Computed values

Compound	Space group	Case	Functional	Result
CoPtNi2	No. 99	-	HSE06	net spin moment 1.0 μ_B/atom
NbW3Se6Te2	No. 6	neutral vacant tungsten site (site 3 of 3), 24-atom supercell	r2SCAN+rVV10	mean outward relaxation of the nearest neighbours around the defect 0.004 angstrom; displacement d_max of the most displaced host atom 0.365 angstrom
Pt5Se8Te2	No. 164	neutral selenium antisite on the platinum site (site 1 of 3), 45-atom supercell, referenced to the pure elements	r2SCAN+D3(BJ)	formation energy E_f 1.7 eV
KMnSbI6	No. 149	neutral interstitial potassium, 27-atom supercell	PBEsol	displacement d_max of the most displaced host atom 0.269 angstrom